DFT results

* tetragonal BaTiO3(110) deposited on α-CdP2(100): r2SCAN+rVV10 work of separation 0.88 J m⁻², minimum distance across the interface d_min 2.21 Å, potential step due to the interface dipole -0.47 eV
* Al-terminated Ti2AlN(0001) with a Bi(0001) overlayer: r2SCAN+rVV10 work of separation 0.80 J m⁻², work of adhesion (capped at twice the metal surface energy) 0.62 J m⁻², equilibrium contact angle 0 degrees, interlayer distance at the interface 2.61 Å
* R3m GeTe(11-20) on P-4m2 AlInAs2(001) [zincblende (100)]: r2SCAN+rVV10 work of separation 0.94 J m⁻², minimum distance across the interface d_min 2.46 Å, potential step due to the interface dipole 0.32 eV
* P42/nmc ZrO2(100) on Pc Ag2ZnSiO4(010): r2SCAN+rVV10 work of separation 1.74 J m⁻², minimum distance across the interface d_min 1.99 Å, potential step due to the interface dipole -0.36 eV
* cubic LaPb3(100) deposited on trirutile Bi2MgO6(100): r2SCAN+rVV10 (remark: this method failed a lab check: work of separation) work of separation 3.90 J m⁻²
* orthorhombic Ni3B(011) deposited on monoclinic CuAl(10-1): r2SCAN+rVV10 work of separation 4.45 J m⁻², minimum distance across the interface d_min 2.10 Å, contact potential difference 0.30 eV
* tetragonal ZnSnP2(110) deposited on orthorhombic Sr2Nb2O7(010): r2SCAN+rVV10 work of separation 0.85 J m⁻², minimum distance across the interface d_min 2.20 Å, potential step due to the interface dipole 1.46 eV
* CaTiO3(001) with a Ga(010) overlayer: r2SCAN+rVV10 (remark: this method failed a lab check: a work of adhesion's change between two substrates) work of separation 0.86 J m⁻², work of adhesion (capped at twice the metal surface energy) 0.86 J m⁻², equilibrium contact angle 110 degrees
* tetragonal TaO2(100) deposited on hexagonal GaN(11-20): r2SCAN+rVV10 (remark: this method failed a lab check: work of separation) work of separation 2.13 J m⁻²
* bcc Ta(100) deposited on δ-NbN(100): r2SCAN+rVV10 work of separation 2.90 J m⁻², minimum distance across the interface d_min 2.20 Å, contact potential difference 0.66 eV
* tetragonal BaNb4O6(100) deposited on orthorhombic ScAlN2(110) [wurtzite (10-10)]: r2SCAN+rVV10 (remark: this method failed a lab check: work of separation) work of separation 2.21 J m⁻²
* β-W(100) deposited on δ-NbN(100): r2SCAN+rVV10 work of separation 3.49 J m⁻², minimum distance across the interface d_min 2.08 Å, contact potential difference 2.26 eV